Computed values

According to DFT-PBEsol, the V_Rh–Nb_Rh center in Rh (rhodium metal) (in the lowest form on its migration path) (remark: a rival form or path lies close; this method missed its lab check) has a defect relaxation volume of -1.6 Å³.
At the DFT (r2SCAN) level, F_i diffusion in Ru (ruthenium metal) (space group P63/mmc) (at the highest saddle for diffusion in three dimensions, F next to 3 Ru) (remark: rough, from a coarse k-mesh) shows a defect relaxation volume of 13.8 Å³.
At the DD-r2SCAN level, the F_i–C_O center in quartz (silicon dioxide) (space group P3221) (in its lowest form at each charge) (remark: not checked against measurements) shows a relaxation volume in charge state 0 of 18.5 Å³.
According to DD-r2SCAN, C on O's site next to interstitial Li in monoclinic HfO2 (space group P21/c) (in its lowest form at each charge) (remark: not checked against measurements) has a defect relaxation volume in charge state +1 at E_F = E_VBM of 9.9 Å³, a relaxation volume at charge +1, Fermi level at the bottom of the conduction band of 11.1 Å³, a strain derivative of the defect formation energy, dE_f/dε, for biaxial tension in the (001) plane, q = +1, E_F at the VBM of -31 meV/% and a rate of change of formation energy with axial tensile strain, stress applied along [100] only, charge +1, electron chemical potential at the valence band maximum of 27 meV/%.
According to DFT (r2SCAN), interstitial Ni in Ni2Al3 (space group P-3m1) has a relaxation volume V_rel calculated with a supercell of 180 lattice sites of 2.1 Å³, a distance from the point-defect atom to the closest aluminum atom of 2.49 Å and a Bader net charge of the nickel atom forming the defect of -1.51 e.
According to HSEsol, the V_Si–As_Si center in Si (silicon) (in its lowest form at each charge) (remark: the spin is unsure) has a defect relaxation volume in charge state -1 at E_F = E_VBM of -23.7 Å³, a relaxation volume at charge -1, Fermi level at the bottom of the conduction band of -21.0 Å³, a minimum dE_f/dε over defect orientations for biaxial tensile strain in the (001) plane, q = -1, E_F at the VBM of 94 meV/%, a maximum dE_f/dε over defect orientations for biaxial tensile strain in the (001) plane, q = -1, E_F at the VBM of 229 meV/%, a strain derivative of the defect formation energy for uniaxial stress along [110] (tensile strain positive), charge state -1, E_F at the VBM, minimum over defect orientations of 14 meV/% and a maximum strain derivative of the defect formation energy over orientations, uniaxial tension along [110], charge state -1, Fermi level at the VBM of 199 meV/%.
According to DFT (r2SCAN), the vacancy neighboring substitutional vanadium in Ir (iridium) (in the lowest form on its migration path) (remark: a rival form or path lies close; the same calculation in PBEsol missed its lab check) has a defect relaxation volume of -6.8 Å³.
At the DFT (r2SCAN) level, Li on Ga's site next to a vacancy of O in beta-Ga2O3 (space group C2/m) (in its lowest form at each charge) (remark: not checked against measurements) shows a defect relaxation volume in charge state +1 at E_F = E_VBM of 2.6 Å³ and a relaxation volume at charge +1, Fermi level at the bottom of the conduction band of 9.8 Å³.
At the hybrid DFT (HSE06) level, the H_i–F_i center in zinc-blende Si0.5Ge0.5 (an ordered alloy, in its lowest form at each charge) (remark: not checked against measurements) shows a relaxation volume in charge state 0 of 17.4 Å³, a biaxial strain coefficient of the formation energy, (001) plane, tensile strain positive, charge state q = 0 of -119 meV/%, a lowest slope of formation energy vs. tensile strain among defect orientations, uniaxial stress along [110], charge 0 of -68 meV/% and a rate of change of the formation energy with uniaxial-stress tensile strain along [110], q = 0, highest value over orientations of -47 meV/%.
According to hybrid DFT (HSE06), the H_i–Na_Mg center in MgO (magnesia) (in its lowest form at each charge) (remark: not checked against measurements) has a relaxation volume in charge state 0 of 8.2 Å³, a (dE_f/dε_∥)_min over orientations, (001) biaxial strain, tension positive, q = 0 of -126 meV/%, a maximum dE_f/dε over defect orientations for biaxial tensile strain in the (001) plane, charge state 0 of -112 meV/%, a lowest slope of formation energy vs. tensile strain among defect orientations, uniaxial stress along [110], charge 0 of -73 meV/% and a rate of change of the formation energy with uniaxial-stress tensile strain along [110], q = 0, highest value over orientations of -33 meV/%.
According to DD-r2SCAN, the H_i–As_Ge center in rutile germania (in its lowest form at each charge) (remark: not checked against measurements) has a relaxation volume in charge state 0 of 12.4 Å³, a biaxial strain coefficient of the formation energy, (001) plane, tensile strain positive, charge state q = 0 of -243 meV/%, a lowest slope of formation energy vs. tensile strain among defect orientations, uniaxial stress along [100], charge 0 of -98 meV/% and a rate of change of the formation energy with uniaxial-stress tensile strain along [100], q = 0, highest value over orientations of -30 meV/%.
According to DFT (r2SCAN), C_i in beta-silicon nitride (space group P63/m) (in its lowest form at each charge) (remark: not checked against measurements) has a defect relaxation volume in charge state -1 at E_F = E_VBM of 4.8 Å³ and a relaxation volume at charge -1, Fermi level at the bottom of the conduction band of 2.5 Å³.
According to DFT (r2SCAN), F_i in alpha-beryllia (in the lowest form on its migration path) (remark: a rival form or path lies close; not checked against measurements) has a defect relaxation volume in charge state -1 at E_F = E_VBM of 13.4 Å³ and a relaxation volume at charge -1, Fermi level at the bottom of the conduction band of 5.5 Å³.
At the RPBE level, Rh on Ni's site in NiSi2 (space group Fm-3m) (remark: not checked against measurements) shows a defect relaxation volume of 4.7 Å³, a biaxial strain coefficient of the formation energy, (001) plane, tensile strain positive of -23 meV/% and a strain derivative of the defect formation energy under uniaxial tension along [100] of -7 meV/%.
According to RPBE, interstitial C in Mo (space group Im-3m) (in the lowest form on its migration path) (remark: the same calculation in PBEsol missed its lab check) has a defect relaxation volume of 8.6 Å³.
At the DD-r2SCAN level, B on Si's site next to a vacancy of O in HfSiO4 (space group I41/amd) (in its lowest form at each charge) (remark: not checked against measurements) shows a relaxation volume in charge state 0 of -5.0 Å³.
At the DFT (r2SCAN) level, Mo_i in Mo5Si3 (pentamolybdenum trisilicide) (space group I4/mcm) (in an open site, not as a dumbbell, lowest such form found) shows a relaxation volume V_rel calculated with a supercell of 128 lattice sites of 24.3 Å³ and a net atomic charge of interstitial Mo from Bader analysis of -0.35 e.
According to HSEsol, Hf on In's site next to a vacancy of In in InGaZnO4 (space group P2/m) (with its cations ordered, in its lowest form at each charge) (remark: not checked against measurements) has a defect relaxation volume in charge state -2 at E_F = E_VBM of -0.2 Å³, a relaxation volume at charge -2, Fermi level at the bottom of the conduction band of -7.5 Å³, a strain derivative of the defect formation energy, dE_f/dε, for biaxial tension in the (001) plane, q = -2, E_F at the VBM of -5 meV/% and a rate of change of formation energy with axial tensile strain, stress applied along [100] only, charge -2, electron chemical potential at the valence band maximum of 8 meV/%.
According to DFT (r2SCAN), Si on Al's site next to interstitial N in wurtzite AlN (space group P63mc) (in its lowest form at each charge) (remark: not checked against measurements) has a relaxation volume in charge state 0 of 7.1 Å³, a biaxial strain coefficient of the formation energy, (001) plane, tensile strain positive, charge state q = 0 of -194 meV/%, a lowest slope of formation energy vs. tensile strain among defect orientations, uniaxial stress along [100], charge 0 of -119 meV/% and a rate of change of the formation energy with uniaxial-stress tensile strain along [100], q = 0, highest value over orientations of 29 meV/%.
According to DD-r2SCAN, Pt_Si in 4H-silicon carbide (space group P63mc) (in its lowest form at each charge) (remark: not checked against measurements) has a defect relaxation volume in charge state -1 at E_F = E_VBM of 7.9 Å³, a relaxation volume at charge -1, Fermi level at the bottom of the conduction band of 7.5 Å³, a strain derivative of the defect formation energy, dE_f/dε, for biaxial tension in the (001) plane, q = -1, E_F at the VBM of -171 meV/% and a rate of change of formation energy with axial tensile strain, stress applied along [100] only, charge -1, electron chemical potential at the valence band maximum of -68 meV/%.
According to DD-r2SCAN, the V_B–V_As center in c-boron arsenide (in its lowest form at each charge) (remark: not checked against measurements) has a defect relaxation volume in charge state +1 at E_F = E_VBM of 1.2 Å³, a relaxation volume at charge +1, Fermi level at the bottom of the conduction band of 0.2 Å³, a strain derivative of the defect formation energy, dE_f/dε, for biaxial tension in the (001) plane, q = +1, E_F at the VBM of -17 meV/%, a strain derivative of the defect formation energy for uniaxial stress along [110] (tensile strain positive), charge state +1, E_F at the VBM, minimum over defect orientations of -22 meV/% and a maximum strain derivative of the defect formation energy over orientations, uniaxial tension along [110], charge state +1, Fermi level at the VBM of 5 meV/%.
At the DFT-PBEsol level, Cr_Ta in alpha-tantalum metal (remark: this method missed its lab check) shows a defect relaxation volume of -6.1 Å³, a biaxial strain coefficient of the formation energy, (110) plane, tensile strain positive of 75 meV/% and a strain derivative of the defect formation energy under uniaxial tension along [100] of 21 meV/%.
According to DD-r2SCAN, F on O's site in wurtzite ZnO (space group P63mc) (in its lowest form at each charge) (remark: not checked against measurements) has a defect relaxation volume in charge state +1 at E_F = E_VBM of 5.5 Å³, a relaxation volume at charge +1, Fermi level at the bottom of the conduction band of 8.0 Å³, a strain derivative of the defect formation energy, dE_f/dε, for biaxial tension in the (001) plane, q = +1, E_F at the VBM of -72 meV/% and a rate of change of formation energy with axial tensile strain, stress applied along [100] only, charge +1, electron chemical potential at the valence band maximum of -20 meV/%.
According to DFT (r2SCAN), off-center O on Si's site in PdSi (palladium monosilicide) (space group Pnma) has a relaxation volume V_rel calculated with a supercell of 192 lattice sites of 0.5 Å³, a distance from the point-defect atom to the closest silicon atom of 1.72 Å, a Δr(O), displacement of the defect atom from the site centre of 1.00 Å and a Bader net charge of the oxygen atom forming the defect of -1.62 e.